Computed values

cubic V4Mn3Ga [Im-3m, cubic] was studied in DFT-r2SCAN, where its shear modulus μ equals 80 GPa and its Young's modulus (Y) equals 190 GPa.